Simulation summary

Nb2Rh4ZnHg (Cmmm) by r2SCAN+SOC (remark: doubtful: it includes the strain energy of another functional's geometry) => energy of mixing from NbRh2Zn and NbRh2Hg in the I4/mmm structure 12.54 meV/atom